First-principles data

Task: estimate the hybrid DFT (HSE06) result for interstitial O near the interface of SiO2 on Si(110) (5.7 Å into the amorphous SiO2 from interface 2, bonded to 1 H + 1 O at charge 0, bonded to 1 H + 1 Si at charge -2) (remark: one site in one model; the defect moves or rebonds away from this site).
Answer: net spin moment of the cell at charge -1 1 Bohr magnetons, nearest-neighbor distance of the O atom, to H, charge state -1 0.958 Å, intrinsic atomic orbital (IAO) partial charge of O in charge state -1 -0.85 e and largest atomic Hirshfeld spin population, on O, charge state -1 0.81 Bohr magnetons

Q: What does r2SCAN ΔSCF on r2SCAN+rVV10 geometries give for a Ru atom (in a molecule with no bond to the surface; bonded to 10 C) of intact adsorbed (benzene)(1,3-cyclohexadiene)ruthenium on amorphous Al2O3 with 7.2 OH per nm² (coverage 0.90 per nm²) (remark: its lab check passed, but had no case like this; one small patch, and a learned potential made the glass; the surface is metastable, as it has a lower form; its calibration, in a metal, may not carry over; less sure for a transition metal in a compound)?
A: The Ru 3d5/2 core-level binding energy (CLBE, from the surface's pre-adsorption vacuum level, aligned to one measured peak) is 284.83 eV.

Task: estimate the PBEsol ΔSCF on r2SCAN+rVV10 geometries result for an O atom (in C5O5W; bonded to C; O-C 1.14 Å; one of 3 alike) of the adsorbed product of the step W(CO)6 → W(CO)5* + CO* on clean Ir(111) surface (areal coverage of 0.98 per square nanometer) (remark: its lab check passed, but had no case like this; the product may have lower forms).
Answer: O 1s binding energy (referenced to the Fermi level, calibrated to one measured line) 532.13 eV

Q: What does DFT (r2SCAN) give for an In atom (neighbours O at 2.04, 2.06, 2.13, 2.19 and 2.20 Å; nearest metal Ga at 2.85 Å; 7.24 Å from the defect) at an O vacancy holding one H (charge 0; as H on metal; the missing O was bonded to 1 In, 1 Ga and 2 Zn; nearest metals Zn at 2.0 Å, Zn at 2.0 Å, Ga at 2.5 Å, In at 2.6 Å and Ga at 3.3 Å) in InGaZnO$_{4}$ with an amorphous structure (remark: not checked against measurements; a learned potential made the glass; this method's Ga and In couplings were 30 to 70% too small in two measured radicals; the isotropic part lacks core polarization; this form is never the stable one in HSE06)?
A: The A$_{iso}$(¹¹⁵In) is 66.9 MHz, the principal ¹¹⁵In hyperfine coupling constant of least magnitude is 65.5 MHz, the principal value of A(¹¹⁵In) with the second-largest magnitude is 66.1 MHz and the ¹¹⁵In A-tensor principal value (largest by absolute value) is 69.0 MHz.

Task: estimate the RPBE result for a Co monomer on Mg(0001) (remark: the same calculation in r2SCAN+rVV10 missed its lab check on barriers).
Answer: lowest-barrier direction's hop activation energy 0.041 eV

Task: estimate the TASK on r2SCAN geometries result for AlN:Se (P6₃mc) with [Se] = 6.7×10²⁰ cm⁻³ (1.39% of N sites) (neutral dopants in periodic images, cell of undoped host at r2SCAN, C$_{s}$, no SOC) (remark: not checked against measurements).
Answer: calculated mean energy of the majority-spin in-gap impurity band above the valence band maximum 4.31 eV, calculated onset of the in-gap majority-spin impurity band (VBM set to zero) 4.23 eV, calculated top of the majority-spin in-gap impurity band relative to the VBM 4.34 eV, fractional occupancy f of the majority-spin impurity band within the gap 100 %, weight of the majority-spin in-gap impurity states on the Se site 0.0 % and fraction of the majority-spin in-gap impurity band localized on the nearest neighbors of Se 23 %

Q: What does PBEsol on r2SCAN geometries give for chromium diffusing by the vacancy mechanism in TiRu (Pm-3m) (substitutional on the Ti site, paired with V_Ti) (remark: not checked against measurements; an upper bound; activation energies built on it missed their lab check)?
A: The E$_{m}$ (3D) is 2.76 eV and the energy of the highest solute–vacancy exchange transition state above the lowest-energy solute–vacancy pair is 2.76 eV.

Task: estimate the DD-PBE0 + transition-state theory with r2SCAN prefactors result for interstitial hydrogen in amorphous indium tin oxide (In:Sn = 5:1) (model 6 (155 atoms/cell)) (remark: a learned potential made the glass; the activation energy is too high, to judge by measurements on In-Ga-Zn oxides).
Answer: log10 D (cm²/s) at 100 °C, q = +1 -17.1, log10 D (cm²/s) at 200 °C, q = +1 -13.8, log10 D (cm²/s) at 300 °C, q = +1 -11.6 and log10 D (cm²/s) at 400 °C, q = +1 -10.0

Q: What does RPBE//r2SCAN+rVV10 give for the reaction O(g) → O(surface) on initially unpassivated ZrN(100) with oxygen adsorbed to an areal density of 4.8 atoms/nm² (0.84 nm² supercell) (remark: not checked against measurements; a rebuilt layer, which a real surface needn't reach)?
A: The cumulative average reaction energy up to this coverage, starting from zero is -6.63 eV.

Task: estimate the PBEsol on HSE06 geometries result for a defect pair of a carbon vacancy defect and a scandium atom occupying a silicon lattice site in 4H-carborundum (4H polytype, charge 0, spin 1/2, on the hexagonal site of C and the quasi-cubic site of Si, about Cs symmetry, nucleus: Si with 4 C at 1.88 to 1.91 Å, 3.0 Å from the atom with the most spin) (remark: the isotropic part lacks core polarization).
Answer: isotropic part of the ²⁹Si hyperfine tensor -27.7 MHz and axial spin-dipolar term b of the ²⁹Si A-tensor (A∥ = a$_{iso}$ + 2b) -3.01 MHz

Q: What does BEEF-vdW on rev-vdW-DF2 geometries give for an ordered monolayer of the carboxylic acid C5H10O2 (R-COOH → RCOO* + H*, R = butyl, H* on a surface anion) on clean rutile TiO$_{2}$(110) slab (2.61 molecules per square nanometre, with 1 in the computational cell) (remark: not checked against measurements; sensitive to the slab's thickness)?
A: The energy change per molecule on reaction of the gas with the uncoated surface (negative if energy is released) is -1.58 eV.

Q: What does hybrid DFT (HSE06) give for N_O point defect close to the interface of amorphous HfO$_{2}$ on amorphous InGa$_{3}$Zn$_{2}$O$_{8}$ (mixed Ga/In coordination (2 Ga, 1 In), 2.3 Å inside a-InGa$_{3}$Zn$_{2}$O$_{8}$ from interface 1) (remark: one site in one model; its depth differs with its charge)?
A: The net spin moment of the cell at charge +4 is 1 Bohr magnetons, the nearest-neighbor distance of the N atom, to O, charge state +4 is 1.293 Å, the intrinsic atomic orbital (IAO) partial charge of N in charge state +4 is 0.15 e and the largest atomic Hirshfeld spin population, on N, charge state +4 is 0.52 Bohr magnetons.

Q: What does r2SCAN+rVV10 give for a P atom (bonded to N and 2 Ta of the surface) of reacted PCl3 (split into P (on N and Ta) and 3 × Cl (on Ta)) on adsorbate-free cubic-phase TaN(100) with structural distortion (areal coverage of 0.65 per square nanometer) (remark: the thin slab distorts; the surface is metastable, as it has a lower form; other products may be lower)?
A: The adsorbate–surface P–N bond length is 1.73 Å, the shortest adsorbate–surface P–Ta distance is 2.48 Å, the P-Ta bond length to surface (max) is 2.49 Å and the height z (z = 0 at the top heavy atom of the adsorbate-free surface) is 1.0 Å.

Q: What does rev-vdW-DF2 give for the reaction Ti(cyclo[CCHCHCHCHCH])(C6H6)* → Ti(C6H6)* + cyclo[CCHCHCHCHCH]* on Si-terminated TiSi(210) (axes b < c < a) (remark: this method missed its lab check; an adsorbate's ring lies on the surface, and has nearly left its metal; the saddle has no imaginary mode on a rigid slab)?
A: The forward activation barrier from the adsorbed reactant is 0.35 eV.

Task: estimate the ωB97X-D3(BJ) result for the transition state of the gas-phase oxidative addition TaHCp2 + NH3 → TaH2(NH2)Cp2 (singlet path).
Answer: imag. freq. (abs. value) 1372 1/cm and total Hirshfeld charge of the reactant 1 fragment 0.12 e

Task: estimate the PBEsol on HSE06 geometries result for a defect pair of a sulfur atom occupying an oxygen lattice site and a gallium atom occupying a silicon lattice site in α-quartz silicon(IV) oxide (charge +2, spin 1/2, about C1 symmetry, nucleus: S with 1 O at 1.58 Å and 1 Si at 2.35 Å, part of the defect and with the most spin) (remark: the sign means little, as η is near 1).
Answer: ³³S NQCC -36.3 MHz

Q: What does LAK on r2SCAN geometries give for beta-Ga$_{2}$O$_{3}$ (C2/m) containing 1.6×10²¹ tantalum atoms per cubic centimeter in place of 4.17% of its gallium atoms (ordered neutral dopants, site CN = 6 (O neighbors), undoped-host lattice (r2SCAN), site sym. m, w/o SOC) (remark: not checked against measurements)?
A: The net magnetic moment per dopant is 1.02 Bohr magnetons, the Ta local moment is 0.73 Bohr magnetons and the magnetization on the sites adjacent to Ta is 0.01 Bohr magnetons.

Task: estimate the DFT (r2SCAN) result for substitutional F on the O site in amorphous Ga-Zn-O (Ga:Zn = 1:1) (averaged over sites) (remark: a learned potential made the glass; not checked against measurements; a lower hop is often missed; one hop doesn't show how mobile it is).
Answer: minimum E$_{a}$ for a single F hop (q = +1) 1.51 eV

Task: estimate the DD-RSH-CAM result for a strontium atom occupying an aluminum lattice site in Al$_{2}$SbAs (P-4m2) (atomically ordered alloy) (remark: spin-orbit coupling matters here, and is left out; this method missed its lab check).
Answer: (+/0) CTL above the VBM 0.23 eV, (+/0) CTL below the CBM 1.20 eV, (0/−) CTL above the VBM 0.48 eV and (0/−) CTL below the CBM 0.94 eV

Q: What does optB88-vdW on rev-vdW-DF2 geometries give for an ordered monolayer of the carboxylic acid C12H24O3 (R-COOH → RCOO* + H*, R = 11-hydroxyundecyl, H* on a surface anion) on clean rutile SnO$_{2}$(110) slab (4.66 molecules per square nanometre, with 2 in the computational cell) (remark: this kind of calculation missed its lab check; sensitive to the slab's thickness; such changes were mostly too negative; not every molecule is bonded to the surface; protons moved, so the layer isn't quite the equation's product)?
A: The change in work function after coating, taken as the vacuum-level step with band bending neglected is -1.89 eV.

Task: estimate the hybrid DFT (HSE06) result for F-decorated O vacancy near the interface of amorphous La$_{2}$O$_{3}$ on amorphous SiO$_{2}$ (at a depth of 1.8 Å in amorphous La$_{2}$O$_{3}$ from interface 1) (remark: one site in one model; a lower electronic state wasn't relaxed; not checked against measurements).
Answer: F binding energy with E$_{F}$ at the conduction band edge of a-La$_{2}$O$_{3}$ (free-atom reference, positive = bound) 7.52 eV

Task: estimate the r2SCAN-D4/SMD//B3LYP-D4 result for the breaking of the Si-N bond by H$_{2}$F$_{3}$⁻(aq) in SiN_x modeled as the cluster SiH(OH)$_{2}$-NHSiH$_{3}$ (3 additional explicit water molecules, 1 M etchant, associative mechanism) (remark: this method missed its lab check; ωB97M-V's Si-N barriers are far below those from measured etch rates).
Answer: ΔG‡ at 25 °C (maximum rise in G from the reactants or any prior minimum) 38.2 kJ mol⁻¹ and log10(k$_{Eyring}$/s⁻¹) per bond at 25 °C with 1 mol/L etchant 6.1

Q: What does binary-encounter-Bethe (BEB) theory on G0W0 levels//ωB97X-D3(BJ) give for gaseous CdS (name: cadmium monosulfide) (remark: not checked against measurements)?
A: The energy of the electron-impact ionisation cross-section maximum is 58 eV.

Q: What does RPBE//r2SCAN+rVV10 give for the reaction AsH2* → AsH* + H* (decomposition of an adsorbed fragment; the group's H moves to a surface As atom that is three or more bonds from its site) at two bonded surface atoms (In-AsH2 and As-H) on otherwise clean InAs(110) (1.57 nm² cell) (remark: not checked against measurements; the surface rearranged as it relaxed)?
A: The reaction energy is 0.87 eV and the reaction energy to the product, at the best site found is 1.21 eV.

Task: estimate the HISS + transition-state theory with r2SCAN prefactors result for oxygen interstitial defect in amorphous In-Ga-Zn oxide of metal composition In:Ga:Zn = 1:1:2 (averaged over sites) (remark: a learned potential made the glass; not checked against measurements; it may sooner change its charge at some sites; a lower hop is often missed).
Answer: log10 of the lowest-barrier jump rate of the surplus oxide ion, s⁻¹, charge state -2, T = 100 °C 0.2, log10 of the lowest-barrier jump rate of the surplus oxide ion, s⁻¹, charge state -2, T = 250 °C 4.0 and log10 of the lowest-barrier jump rate of the surplus oxide ion, s⁻¹, charge state -2, T = 400 °C 6.1

Task: estimate the PBEsol on HSE06 geometries result for a defect pair of a silicon atom occupying a lanthanum lattice site and a nitrogen atom occupying an oxygen lattice site in hexagonal lanthanum sesquioxide (P-3m1) (charge +3, spin 1/2, on the O site with 4 La at a mean 2.39 Å, about C1 symmetry, nucleus: La with 7 O at 2.30 to 2.86 Å, 3.63 Å from the atom with the most spin).
Answer: spin density integrated over the atom's Voronoi cell 0.006 electrons

Q: What does hybrid DFT (HSE06) give for a nitrogen atom occupying an oxygen lattice site in hafnon (hafnium(IV) silicate) (remark: the host's gap may be too narrow; not checked against measurements)?
A: The (4+/0) CTL above the VBM is 1.52 eV, the (4+/0) CTL below the CBM is 5.72 eV, the (0/−) CTL above the VBM is 2.59 eV and the (0/−) CTL below the CBM is 4.65 eV.

Q: What does B3LYP-D4/C-PCM give for the first intermediate in the aqueous cleavage of the B-O bond of B(OH)F-OSi(OH)3 (a cluster model of borosilicate glass) by HF2⁻ with NH4⁺ (3 further explicit waters, etchant at 1 mol/L, its parts already together, associative path; at this point: adduct)?
A: The length of the B–O bond to the leaving group is 1.439 Å.

Task: estimate the HSE06 + one-dimensional multiphonon theory result for an iridium atom occupying an aluminum lattice site in aluminium nitride (spin magnetic moments of 2 and 3 μB in charge states 0 and -1, respectively) (remark: from an extrapolated curve; other routes probably dominate; such values missed their lab check badly, and real capture can be far faster).
Answer: σ$_{p}$ (direct multiphonon, 300 K, q = -1) 2.1e-24 cm², σ$_{p}$ (direct multiphonon, 450 K, q = -1) 3.2e-23 cm², C$_{p}$ (300 K, direct multiphonon capture, defect charge q = -1 before capture) 1.9e-17 cm³/s and activation energy of the hole capture cross section near 300 K for charge state -1 0.14 eV

Q: What does PBE0-D3(BJ)/SMD//B3LYP-D4 give for hydrolytic Si–N scission mediated by aqueous NH$_{3}$ in a Si(NHSiH$_{3}$)F$_{2}$-NHSiH$_{3}$ cluster representing silicon nitride (plus 3 explicit H2O, etchant conc. 1 M, proceeding associatively on a path other than the lowest found) (remark: this method missed its lab check; ωB97M-V's Si-N barriers are far below those from measured etch rates)?
A: The ΔG‡ at 25 °C (maximum rise in G from the reactants or any prior minimum) is 41.7 kJ mol⁻¹.

Task: estimate the r2SCAN+rVV10 result for the etch step *NH + HF(g) → F (on 1 Mo) + *NH-H (HF splitting its H-F bond; once the site has reacted with 1 HF) on pristine β-Mo$_{2}$N(001) (1.44 nm² supercell) (remark: r2SCAN+rVV10's magnetism here may be an artefact; the surface is metastable, as it has a lower form).
Answer: zero-point correction to the adsorption energy before reaction 0.05 eV and ZPE(product) − ZPE(separated reactants) 0.13 eV

Q: What does HISS give for H_i close to the Si(001)–Si$_{2}$N$_{2}$O boundary (1.0 Å into Si from interface 1, 1 Si bonds at q = +1, 1 Si bonds at q = -1) (remark: one site in one model; shallow levels aren't counted; includes a wider rearrangement of the stack)?
A: The Fermi-level-independent charge state within the band gap of Si is 1 e.